Q: What does HSE give for silver indium sulfide (AgInS$_2$) in Pmn2$_1$?
A: The theoretical band-gap energy is 0.15 eV.
When AgInS2 (chalcopyrite, I-42d) is measured, the band gap is 1.9 eV (298 K, low-temperature form).

Q: What does HSE give for C$_{12}$H$_{12}$CdCl$_2$N$_2$O$_2$ in P$\bar{1}$?
A: The theoretical band-gap energy is 3.64 eV.

Q: What does r²SCAN give for CaYAu5Ga2 in P4/mmm?
A: The theoretical band-gap energy is 0.00 eV.

Task: estimate the r²SCAN result for the Sr-Pt-Zn-Ga compound SrPt$_2$ZnGa$_2$ in P$\bar{3}$m1.
Answer: theoretical band-gap energy 0.00 eV